Hg2MoWO8 in C2; hybrid DFT (HSE06) (remark: doubtful: it includes the strain energy of another functional's geometry); ΔE_mix vs. C2/c HgWO4 and C2/c HgMoO4: -0.368 meV atom⁻¹